Computed values

Task: estimate the r2SCAN result for Sc$_3$PdCu$_2$Al$_3$ (P$\bar{6}$2m, no. 189).
Answer: EFG tensor eigenvalue V$_{zz}$ for Al 0.66 ×10²¹ V/m², aluminum electric field gradient (EFG) asymmetry parameter 0.56, Al quadrupolar coupling constant C$_Q$ (absolute value) 2.33 MHz and highest Al NQR frequency 0.663 MHz

Task: estimate the r2SCAN result for Ba₄AuN (Cmcm).
Answer: EFG tensor eigenvalue V$_{zz}$ for N -0.30 ×10²¹ V/m², nitrogen electric field gradient (EFG) asymmetry parameter 0.70, N quadrupolar coupling constant C$_Q$ (absolute value) 0.148 MHz and highest N NQR frequency 0.137 MHz

Q: What does r2SCAN+rVV10 give for (H$_3$O)Al(H$_5$O$_2$)F$_5$·2H$_2$O (Pc, no. 7)?
A: The EFG tensor eigenvalue V$_{zz}$ for Al is 1.17 ×10²¹ V/m², the aluminum electric field gradient (EFG) asymmetry parameter is 0.14, the Al quadrupolar coupling constant C$_Q$ (absolute value) is 4.15 MHz and the highest Al NQR frequency is 1.24 MHz.

Q: What does r2SCAN give for HfZnIn (P-6m2)?
A: The EFG tensor eigenvalue V$_{zz}$ for Hf is -30.5 ×10²¹ V/m², the hafnium electric field gradient (EFG) asymmetry parameter is 0.00, the Hf quadrupolar coupling constant C$_Q$ (absolute value) is 2486 MHz, the highest Hf NQR frequency is 533 MHz, the EFG tensor eigenvalue V$_{zz}$ for Zn is 1.18 ×10²¹ V/m² and the zinc electric field gradient (EFG) asymmetry parameter is 0.00.